MACE-MPA-0 (machine-learned potential) gives the (11-20) surface of Pb3CdSnS5 in R3m (4.1 Å film) a surface energy of 0.11 J m-2.